Q: What does r²SCAN give for an O atom (bonded to 2 In and 1 Ga; 3.80 Å from the defect) at interstitial H (charge -1; as a hydroxyl; nearest metals Zn at 2.3 Å, Ga at 2.3 Å, In at 2.6 Å, In at 2.8 Å and In at 2.8 Å) in a-InGaZnO4 at a low density of 4.75 g/cm³ (remark: such values missed their lab check; a learned potential made the glass; it may ionize in a larger cell; metals trap two of the electrons, and in HSE06 such forms are almost never as stable as charge +1; includes a lasting rearrangement of the glass)?
A: The ¹⁷O QCC (C_Q) is 4.64 MHz and the asymmetry parameter η of the electric field gradient tensor is 0.61.